PBE run on InAl5As6 (Pmm2) finished: hole effective mass m_h* harmonically averaged over directions = 0.374 m₀
PBEsol run on monoclinic Sc3GaAl2N6 (Cm), [100]–[001] shear strain: +1.12% finished: hole effective mass m_h* harmonically averaged over directions = 1.516 m₀, strain energy per atom = 0.488 meV/atom, shearing stress (τ) = 1.148 GPa
WC run on hexagonal Y2InGaO6 (P-6m2), under uniaxial strain of -1% in the [1-100] direction finished: hole effective mass m_h* harmonically averaged over directions = 1.164 m₀
WC run on orthorhombic HfZr3O8 (Amm2) (remark: doubtful) finished: hole effective mass m_h* harmonically averaged over directions = 1.605 m₀